Formula; Symmetry; System; Theory; Remark; Result
triclinic CF5NS2; P-1, No. 2; +2% biaxial strain in the (100) plane, other dimensions held; LDA; doubtful; effective mass of electrons 5.56 m_e
tetragonal Mn3P; I-4, No. 82; +1.6% uniaxial strain along [001]; PBEsol; doubtful; magnetic moment 0.17 μ_B/atom
tetragonal ordered Sr0.5Ca0.5F2; P4/mmm, No. 123; -3% biaxial strain in the (001) plane; HSE06; doubtful; E_strain 13.73 meV per atom
hexagonal NbNaTe2; P-6m2, No. 187; -; MACE-MPA-0 (machine-learned potential); -; "polycrystalline shear modulus in the Voigt-Reuss-Hill approximation 27.64 GPa; E_VRH 68.86 GPa; C11 87.53 GPa; C12 23.25 GPa; C13 24.27 GPa; C33 87.71 GPa"
orthorhombic Ga3Ir3Fe3Ti2Hf; Imm2, No. 44; -; PET-OMat-S (machine-learned potential); -; cell volume per atom 14.0 Å^3/atom
orthorhombic CuCoCa2O4; Cmmm, No. 65; -; r2SCAN; doubtful; "max. atomic spin moment ms 2.415 μB; mean density of states in a window of roughly ±0.4 eV centred on EF 0.587 states/eV per atom; spin polarisation near the Fermi level -59.42 %"
orthorhombic W3Ta; Immm, No. 71; -3% biaxial strain in the (100) plane; r2SCAN; -; "mean density of states in a window of roughly ±0.2 eV centred on EF 0.367 states/eV per atom; mean magnitude of the group velocity on the Fermi surface 8.100 10⁵ m/s; E_strain 52.72 meV per atom; average in-plane normal stress (+ tensile, − compressive) -17.41 GPa"
monoclinic ordered PbS0.75Te0.25; C2/m, No. 12; +1.5% uniaxial strain along [100], other dimensions held; PBEsol; -; calculated minimum direct energy gap 0.397 eV
cubic Bi4Pt3La3; I-43d, No. 220; +2% biaxial strain in the (001) plane; LAK; -; mean density of states in a window of roughly ±0.4 eV centred on EF 0.750 states/eV per atom
triclinic Au2SnH8; P-1, No. 2; -; HSE06+D3(BJ); -; calculated Eg 0.00 eV
Cu2ZnSnS4; Fmm2; -; HSE06; -; calculated minimum direct energy gap 1.204 eV
orthorhombic WO2; Pbca, No. 61; -; TPSS; -; calculated Eg 0.00 eV
MoCu3Se4; P-43m; -; PBEsol; -; "mean density of states in a window of roughly ±0.2 eV centred on EF 0.841 states/eV per atom; polycrystalline shear modulus in the Voigt-Reuss-Hill approximation 17.17 GPa; E_VRH 44.42 GPa; C11 56.70 GPa; C12 25.37 GPa; C44 18.26 GPa"
hexagonal AlHf4C3; P6_3/mmc, No. 194; -; PET-OMAD-S (machine-learned potential); -; "polycrystalline shear modulus in the Voigt-Reuss-Hill approximation 111.1 GPa; E_VRH 270.5 GPa; C11 320.2 GPa; C12 91.25 GPa; C13 88.14 GPa; C33 266.4 GPa"
tetragonal AlLuZnSe4; I-4, No. 82; -; PBEsol; doubtful; "density ρ 5.247 g/cc; a 6.073 angstrom; length of lattice vector c 10.01 angstrom"
hexagonal NiBaO3; P6_3mc, No. 186; +1.5% biaxial strain in the (0001) plane; PBEsol; -; (0001) out-of-plane strain -0.369 %
monoclinic Bi3Ba2Au8Sb; Pm, No. 6; -; PET-MAD-S 1.6 (machine-learned potential); doubtful: it relaxed to a cell whose proportions differ from the given one's by over 8%; "polycrystalline shear modulus in the Voigt-Reuss-Hill approximation 12.93 GPa; E_VRH 35.72 GPa; Poisson's ratio (Hill) 0.382; longitudinal sound speed in the polycrystalline material 2.386 km s⁻¹; transverse elastic wave velocity in the polycrystal 1.044 km s⁻¹; θD from the mean sound velocity 118.5 K"
cubic AlIrVLi; F-43m, No. 216; -; SCAN+rVV10; -; cell volume per atom 12.9 Å^3/atom
monoclinic Pb3Rb2Te5; C2/m, No. 12; -; HSE06; -; calculated minimum direct energy gap 0.319 eV
monoclinic Sn4Si7C; Pm, No. 6; -; optB88-vdW; doubtful: it includes the strain energy of another functional's geometry; formation energy per atom 0.34 eV/atom
monoclinic ZnAg2SiS2Se2; C2, No. 5; -; HSE06; -; calculated Eg 1.90 eV
Mg2WO5; Cmcm; -; RS-DDH; -; calculated Eg 4.50 eV
monoclinic N2Se3O2; C2/c, No. 15; -; vdW-DF2; doubtful; mean density of states in a window of roughly ±0.4 eV centred on EF 0.123 states/eV per atom
tetragonal InAlCuAgS4; I-4, No. 82; -; HLE16; -; calculated minimum direct energy gap 1.624 eV
orthorhombic Ni5Fe2Mn; Cmmm, No. 65; -; MACE-MPA-0 (machine-learned potential); -; "polycrystalline shear modulus in the Voigt-Reuss-Hill approximation 97.95 GPa; E_VRH 249.0 GPa; Poisson's ratio (Hill) 0.271; longitudinal sound speed in the polycrystalline material 6.082 km s⁻¹; transverse elastic wave velocity in the polycrystal 3.409 km s⁻¹; θD from the mean sound velocity 502.9 K"
PdGa; Pm-3m; -; MS2; -; "mean density of states in a window of roughly ±0.2 eV centred on EF 0.335 states/eV per atom; mean magnitude of the group velocity on the Fermi surface 8.840 10⁵ m/s"
CH7N7O4; Pc; +0.75% biaxial strain in the (001) plane; r²SCAN+D3(BJ); doubtful; effective mass of electrons 6.96 m_e
rhombohedral TiMgCl6; R-3, No. 148; -; HSE06; -; "a 6.209 angstrom; length of lattice vector c 16.65 angstrom; density ρ 2.554 g/cc; mean nearest-neighbor separation 2.363 angstrom"
monoclinic ordered Ga0.875Al0.125N; Cm, No. 8; at 6 GPa; r2SCAN; -; "longest Al bond length in the first coordination shell 1.889 angstrom; ΔV/V -2.808 %"
rhombohedral HfCdF6; R-3, No. 148; at 6 GPa; r2SCAN; -; cell volume per atom 13.2 Å^3/atom
cubic Al2Li; Fm-3m, No. 225; -; PET-OMat-S (machine-learned potential); -; "longitudinal sound speed in the polycrystalline material 5.149 km s⁻¹; transverse elastic wave velocity in the polycrystal 1.041 km s⁻¹; θD from the mean sound velocity 136.2 K"
TlGaSSe; P3m1; -; rev-vdW-DF2; -; wavenumber of the lowest-lying optical phonon at the Brillouin zone centre (negative if imaginary) 46.67 1/cm